DFT results

## a shorted capacitor of wurtzite AlN (0001) between Ru(0001) electrodes, 8 cation planes thick, hcp Ru strained to fit the film, abrupt single-domain model, with 1/3 N added for each outermost cation at its top interface
TASK on r2SCAN+rVV10 geometries results
remark: not checked against measurements
ΔΦBn (mean of top and bottom interfaces, up minus down polarization): 0.20 eV

## short-circuited Ru(0001)/Pca2_1-Hf₀.₅Zr₀.₅O₂(111)/Ru(0001) heterostructure, 6 cation planes thick, ordered alloy, hcp Ru strained to fit the film, abrupt single-domain model, polarization counted from cubic fluorite, with Hf in place of all the outermost cations at its top interface
RPBE on r2SCAN+rVV10 geometries results
remark: not checked against measurements
ΔΦBn (mean of top and bottom interfaces, up minus down polarization): -0.03 eV
energy difference between polarization states (up minus down): -0.01 J/m²

## short-circuited Pt(111)/wurtzite AlN(0001)/Pt(111) capacitor, 8 cation planes thick, fcc Pt strained to fit the film, single domain, with 1/3 O added for each outermost cation at its top interface
LDA on r2SCAN+rVV10 geometries results
remark: not checked against measurements; an electrode reconstructed; an interface reacted
ΔΦBn (mean of top and bottom interfaces, up minus down polarization): -0.54 eV
energy difference between polarization states (up minus down): 0.37 J/m²

## short-circuited Ru(0001)/Pca2_1-ZrO₂(111)/Ru(0001) heterostructure, 6 cation planes thick, hcp Ru strained to fit the film, abrupt single-domain model, polarization counted from cubic fluorite, with 1/2 O removed and 1/2 F added for each outermost cation at its top interface
PBEsol on r2SCAN+rVV10 geometries results
remark: not checked against measurements
ΔΦBn (mean of top and bottom interfaces, up minus down polarization): 0.02 eV
energy difference between polarization states (up minus down): -0.14 J/m²

## shorted Hf₀.₅Zr₀.₅O₂-based FeCAP (Pca21 phase, (111) orientation) with Rh(111) electrodes, 6 cation planes thick, ordered alloy, fcc Rh strained to fit the film, abrupt single-domain model, polarization counted from cubic fluorite, with 1 O removed for each outermost cation at its top interface
TASK on r2SCAN+rVV10 geometries results
remark: not checked against measurements
ΔΦBn (mean of top and bottom interfaces, up minus down polarization): -0.29 eV

## a shorted capacitor of polar (Pca21) Hf0.5Zr0.5O2 (111) between Pt(111) electrodes, 6 cation planes thick, ordered alloy, fcc Pt strained to fit the film, abrupt single-domain model, polarization counted from cubic fluorite, with Y in place of all the outermost cations and 1/2 O removed for each outermost cation at its top interface
PBEsol on r2SCAN+rVV10 geometries results
remark: not checked against measurements; an electrode reconstructed
ΔΦBn (mean of top and bottom interfaces, up minus down polarization): -0.33 eV
energy difference between polarization states (up minus down): 0.02 J/m²